| compound | case | theory | remark | result |
|---|---|---|---|---|
| transition state for gas-phase addition of HI to MoOCl$_{4}$ to form Mo(OH)Cl$_{4}$I | singlet pathway | ωB97X-D3(BJ) | - | H-I distance (breaking bond) 1.86 Å; H-I Mayer bond order (breaking bond) 0.56; Mo-I distance (forming bond) 2.95 Å; Mo-I Mayer bond order (forming bond) 0.73; H-O distance (forming bond) 1.25 Å; H-O Mayer bond order (forming bond) 0.37 |
| the transition state of the gas-phase reaction HfI4 + Si(OH)2(OSiH3)2 → Hf(OSi(OH)(OSiH3)2)I3 + HI | singlet path; second reactant: a molecular model of a geminal silanol; surface modeled: silica | ωB97X-D3(BJ) | another of the model's groups binds in the highest saddle, which may lie too low | H-I distance (forming bond) 1.72 Å; H-I Mayer bond order (forming bond) 0.72 |
| reactant complex (RC) of the protolysis MoO$_{2}$I$_{2}$(g) + HCOOH(g) → MoO$_{2}$(HCOO)I(g) + HI(g) | calculated as a singlet | ωB97X-D3(BJ) | - | H-I distance (bond that the reaction forms) 4.28 Å; H-I Mayer bond order (bond that the reaction forms) 0.00 |
| TS structure for the gas-phase reaction between HfI$_{4}$ and Si(OH)(OSiH$_{3}$)$_{3}$ forming Hf(OSi(OSiH$_{3}$)$_{3}$)I3 with loss of HI | singlet path; second reactant: a molecular model of a lone silanol; surface modeled: silica | ωB97X-D3(BJ) | another of the model's groups binds in the highest saddle, which may lie too low | H-I distance (forming bond) 1.73 Å; H-I Mayer bond order (forming bond) 0.72 |
| gas-phase protonolysis TS for SiH$_{2}$I$_{2}$ + HCl → SiH$_{2}$ClI + HI | singlet pathway | ωB97X-D3(BJ) | - | H-I distance (forming bond) 2.25 Å; H-I Mayer bond order (forming bond) 0.20 |
| TiI4·CH3CH(CH3)OH adduct preceding gas-phase protolysis to Ti(CH3CH(CH3)O)I3 and HI | multiplicity = 1 | ωB97X-D3(BJ) | - | H-I distance (bond that the reaction forms) 2.68 Å; H-I Mayer bond order (bond that the reaction forms) 0.04 |
| gas-phase protonolysis TS for SiH$_{2}$I$_{2}$ + CH$_{3}$OH → SiH$_{2}$IOCH$_{3}$ + HI | singlet pathway | ωB97X-D3(BJ) | - | H-I distance (forming bond) 2.21 Å; H-I Mayer bond order (forming bond) 0.26 |
| TS structure for the gas-phase reaction between HfI$_{4}$ and SiH$_{3}$NHSiH$_{3}$ forming Hf(N(SiH$_{3}$)$_{2}$)I3 with loss of HI | singlet path; second reactant: a molecular model of an imide bridge; surface modeled: silicon nitride | ωB97X-D3(BJ) | another of the model's groups binds in the highest saddle, which may lie too low | H-I distance (forming bond) 1.68 Å; H-I Mayer bond order (forming bond) 0.80 |
| gas-phase reaction between SiH$_{3}$I and atomic H yielding SiH$_{3}$ and HI by abstraction | - | ωB97X-D3(BJ) | - | H-I distance (new bond in the second product) 1.61 Å; H-I Mayer bond order (new bond in the second product) 0.99 |